Simulation summary

CdCu3SbS5 (P2_1); r2SCAN+rVV10; magnetic moment 0.0 Bohr magnetons per atom